Computed values

| compound | system | method | remark | zero-point energy correction to the forward activation energy, with hydrogen [eV] | zero-point correction to the forward migration or reaction barrier for ²H [eV] | zero-point energy correction to the reverse barrier for hydrogen [eV] | zero-point vibrational energy correction to the reverse activation barrier, deuterium isotope [eV] | zero-point energy contribution to ΔE of reaction, with hydrogen [eV] | zero-point energy contribution to ΔE of reaction, with deuterium [eV] |
|---|---|---|---|---|---|---|---|---|---|
| ordinary Si-Si bond near the interface between SiO$_{2}$ and Si(001) (model 3) | 1.6 Å into the Si from interface 1, total charge +1, reaction: Si-H-Si → Si-Si + H on a nearby anion | DFT-r2SCAN | one path at one site in one model; the products have a lower arrangement; only H's modes are counted; not checked against measurements | -0.082 | -0.058 | -0.176 | -0.124 | 0.093 | 0.066 |
| a Si dangling bond (backed by three Si) near the interface of HfO2 on Si(001) | 0.6 Å into the Si from interface 1, the upper (001) face of Si against HfO2, total charge 0, reaction: Si-H → H in one of that atom's back bonds | DFT-r2SCAN | one path at one site in one model; only H's modes are counted; the same calculation in HSE06 missed its lab check | -0.052 | -0.037 | -0.018 | -0.013 | -0.034 | -0.024 |
| single O vacancy near where Al$_{2}$O$_{3}$ meets the As-terminated (001) face of In$_{0.5}$Ga$_{0.5}$As | 1.0 Å into the amorphous Al2O3 from interface 1, the upper As-terminated (001) face of In0.5Ga0.5As against Al2O3, total charge 0, reaction: the O vacancy + H2 → 2 H on its cations | DFT-r2SCAN | one path at one site in one model; the products have a lower arrangement; only H's modes are counted; not checked against measurements | -0.051 | -0.036 | -0.081 | -0.057 | 0.030 | 0.021 |
| SiO$_{2}$ on Si$_{0.75}$Ge$_{0.25}$(110) with the in-plane lattice parameter of the Si$_{0.75}$Ge$_{0.25}$ fixed to that of Si | Si dangling bond (backed by three Si, a centre of the Pb family) near the interface, 0.9 Å into the Si0.75Ge0.25 from interface 1, total charge +1, reaction: Si-H + H in a bond of the channel → bare Si + H2 | DFT-r2SCAN | one path at one site in one model; only H's modes are counted; the same calculation in HSE06 missed its lab check | -0.073 | -0.052 | -0.015 | -0.010 | -0.058 | -0.041 |
| oxygen vacancy near the a-Al$_{2}$O$_{3}$/a-InGaZn$_{4}$O$_{7}$ interface | 0.4 Å into the amorphous Al2O3 from interface 2, total charge +2, reaction: H in the O vacancy + H on a nearby anion → the vacancy + H2 | DFT-r2SCAN | one path at one site in one model; an end point may not be fully relaxed; more than one step, with one saddle converged; only H's modes are counted; not checked against measurements | -0.110 | -0.078 | -0.025 | -0.018 | -0.085 | -0.060 |
| •N=Si2 center near the interface of Si$_{2}$N$_{2}$O on Si(001) | 0.9 Å into the amorphous Si2N2O from interface 1, total charge 0, reaction: N• + H2 → N-H + H | DFT-r2SCAN | one path at one site in one model; the released atom ends up bonded, not free; an end point may not be fully relaxed; more than one step, with one saddle converged; the path dips below its start; only H's modes are counted; not checked against measurements | -0.065 | -0.046 | -0.245 | -0.173 | 0.179 | 0.127 |
| an N dangling bond (backed by two Si) near the interface of Si3N4 on the polar faces of GaN | 4.8 Å into the amorphous Si3N4 from interface 2, the N face, (000-1), of GaN against Si3N4, total charge 0, reaction: N• + H2 → N-H + H | DFT-r2SCAN | one path at one site in one model; only H's modes are counted; not checked against measurements | -0.089 | -0.063 | -0.040 | -0.029 | -0.048 | -0.034 |
| an N dangling bond (backed by three Ga) near the interface of Al2O3 on GaN(0001) | 1.1 Å into the GaN from interface 2, the N face, (000-1), of GaN against Al2O3, total charge 0, reaction: N-H + H′2 → N-H′ + HH′ | DFT-r2SCAN | one path at one site in one model; only H's modes are counted; not checked against measurements | -0.067 | -0.047 | -0.067 | -0.047 | 0.000 | 0.000 |
| Ga DB backed by three As atoms near the GaAs(110)/HfO$_{2}$ interface | 1.0 Å into the GaAs from interface 2, the lower (110) face of GaAs against HfO2, total charge +1, reaction: Ga-H + H in a bond of the channel → bare Ga + H2 | DFT-r2SCAN | one path at one site in one model; the bonds that change differ from those named; only H's modes are counted; not checked against measurements | -0.114 | -0.080 | -0.080 | -0.057 | -0.034 | -0.024 |
| Ga dangling bond with two As and one O back-bond near the Al$_{2}$O$_{3}$/Ga-terminated GaAs(001) interface | 0.5 Å into the GaAs from interface 2, the lower cation-terminated (001) face of GaAs against Al2O3, total charge 0, reaction: Ga• + HF → Ga-F + H | DFT-r2SCAN | one path at one site in one model; the released atom ends up bonded, not free; only H's modes are counted; not checked against measurements | -0.007 | -0.005 | -0.067 | -0.048 | 0.060 | 0.043 |
| oxygen vacancy near the a-Al$_{2}$O$_{3}$/a-In$_{3}$GaZn$_{2}$O$_{8}$ interface | 0.4 Å into the amorphous In3GaZn2O8 from interface 1, total charge +2, reaction: H in the O vacancy + H on a nearby anion → the vacancy + H2 | DFT-r2SCAN | one path at one site in one model; only H's modes are counted; not checked against measurements | -0.158 | -0.112 | -0.053 | -0.037 | -0.106 | -0.075 |
| oxygen vacancy near the a-HfO$_{2}$/a-In$_{3}$GaZn$_{2}$O$_{8}$ interface | 1.2 Å into the amorphous In3GaZn2O8 from interface 1, total charge 0, reaction: the O vacancy + H2 → 2 H on its cations | DFT-r2SCAN | one path at one site in one model; only H's modes are counted; not checked against measurements | -0.040 | -0.028 | 0.004 | 0.003 | -0.044 | -0.031 |
| •N=Si2 center near the Si$_{3}$N$_{4}$ interface with polar Al$_{0.25}$Ga$_{0.75}$N surfaces | 2.7 Å into the amorphous Si3N4 from interface 1, the metal face, (0001), of Al0.25Ga0.75N against Si3N4, total charge 0, reaction: N-H → bare N + H on a nearby anion | DFT-r2SCAN | one path at one site in one model; only H's modes are counted; not checked against measurements | -0.139 | -0.098 | -0.134 | -0.095 | -0.004 | -0.003 |
| threefold-coordinated Si atom (O_3≡Si•) near the interface of SiO$_{2}$ on polar 4H-SiC faces | 4.6 Å into the amorphous SiO2 from interface 1, the Si face, (0001), of 4H-SiC against SiO2, total charge 0, reaction: Si• + H2 → Si-H + H | DFT-r2SCAN | one path at one site in one model; only H's modes are counted; the same calculation in HSE06 missed its lab check | -0.112 | -0.080 | -0.057 | -0.040 | -0.055 | -0.039 |
| •N=Si2 center near the interface of Si$_{3}$N$_{4}$ on Si(001) | 1.6 Å into the amorphous Si3N4 from interface 2, total charge 0, reaction: N-H → bare N + H in a nearby bond | DFT-r2SCAN | one path at one site in one model; only H's modes are counted, with one too many at the saddle; not checked against measurements | -0.167 | -0.118 | -0.080 | -0.057 | -0.087 | -0.062 |
| near-interface regular Hf–O bond, a-HfO$_{2}$ on a-InGa$_{3}$Zn$_{2}$O$_{8}$ | 1.6 Å into the amorphous HfO2 from interface 2, total charge 0, reaction: Hf-O + HF → Hf-F + H-O | DFT-r2SCAN | one path at one site in one model; the start was held apart, and is no minimum; a doubtful saddle; no saddle lies above both ends; more than one step, with one saddle converged; only H's modes are counted; not checked against measurements | 0.000 | 0.000 | -0.041 | -0.029 | 0.041 | 0.029 |